Simulation summary

At the r2SCAN level, the TiSc2CaO6 (11-20) surface [R3] (2 O termination above O, from the bulk band edges) shows a conduction band minimum below the vacuum level of 2.53 eV. At the r2SCAN with HSE06 band edges level, a substitutional boron impurity at the silicon site in B20 RuSi (at the allowed chemical potentials that minimize its formation energy) shows a formation energy at the VBM for charge state 0 of 1.52 eV and a formation energy at the VBM for charge state -1 of 1.53 eV. According to r2SCAN with HSE06 band edges, yttrium on the tantalum site in M'-TaYO4 (remark: further charges may be stable) has a no. of unpaired electrons for defect charge 0 of 0.00, a no. of unpaired electrons for defect charge -1 of 1 and a no. of unpaired electrons for defect charge -2 of 0.00. At the r2SCAN with HSE06 band edges level, the oxygen self-interstitial in VAlO4 [P-1] (at the allowed chemical potentials that minimize its formation energy) shows a defect formation energy E^f for a mid-gap Fermi level of 2.58 eV. According to r2SCAN with HSE06 band edges, O vacancy in La3InO6 [Cmc21] (site 8b at 0.16 0.01 0.27) (remark: further charges may be stable) has a ZPL energy for hole capture by the +1 charge state of 3.45 eV, a relaxation energy for hole capture in charge state +1 of 0.84 eV, a mean energy of the phonons coupled to hole capture by a centre of charge +1 of 41 meV, a lower bound on the Huang–Rhys factor S for hole capture in charge state +1 of 20.2, a classical NMP hole-capture barrier (initial charge state +1) of 2.03 eV and a peak photon energy emitted if hole capture by the +1 charge state is radiative of 2.61 eV. At the r2SCAN level, the Sr5Si3 (001) surface [I4/mcm] (half a layer of Si termination above 2 Sr) shows a surface relaxation Δz of the outer Si atoms (relative to the slab center, outward positive) of -0.75 angstrom. According to r2SCAN with HSE06 band edges, interstitial lithium in cerussite (PbCO3) (at the allowed chemical potentials that minimize its formation energy) (remark: further charges may be stable) has a defect formation energy E^f for a mid-gap Fermi level of 0.29 eV. At the r2SCAN level, a dilute Al solute in Ca2Pd5Cu2In [P4/mbm] (remark: it replaces Cu) shows a ΔH_sol at saturation of 0.37 eV and a volume change of 3.3 Å³ per solute atom.